[WO3(C2H4NO2)(OH)]²⁻ + C2H5NO2 ⇌ [WO3(C2H4NO2)2]²⁻ + H2O in water, ligand, in any protonation state: glycinate
functional: PBE0-D3(BJ)/SMD//B3LYP-D4 with no outer waters
remark: not checked against measurements, and ωB97M-V/SMD's mean absolute error on binding constants is 9.3 log units
common logarithm of the reaction equilibrium constant at 25 °C: 3.5

BN [F-43m], Mg on B's site next to interstitial H, charge +1, spin 1/2, about Cs symmetry, nucleus: Mg with 4 N at 1.83 to 1.86 Å, part of the defect, 1.86 Å from the atom with the most spin
functional: r2SCAN on HSE06 geometries
remark: probably depends on the cell's size; the isotropic part lacks core polarization
²⁵Mg isotropic hyperfine coupling constant: 5.07 MHz
b(²⁵Mg) = (A∥ − a)/2: -2.14 MHz